When the (010) surface of FeNiB2 in P21/m (4.5 Å film) is calculated with DFT (PBEsol), the magnetic moment is 0.2 μ_B/atom.
We ran HSE06 hybrid DFT on a neutral Ag-on-Mg antisite in MgAg2Cu in I-4m2 (36-atom cell, from the pure elements) (remark: doubtful: it includes the strain energy of another functional's geometry) and found that its formation energy is 0.6 eV.